Simulation summary

Formula, Symmetry, expt., Theory, Remark, ΔE_f [eV/atom]
cubic lithium arsenide, Fm-3m, "Li3As (P63/mmc): formation enthalpy -340 kJ/mol, or -0.881 eV/atom", TPSS, doubtful: it includes the strain energy of another functional's geometry, -0.74
Ca2NH, P-3m1, -, LAK, doubtful: it includes the strain energy of another functional's geometry, -0.80
trigonal Sn2SiGe3, P3m1, -, DFT-PBE, -, 0.09
rhombohedral Mg2SSe, R3m, -, PW91, doubtful: it includes the strain energy of another functional's geometry, -1.37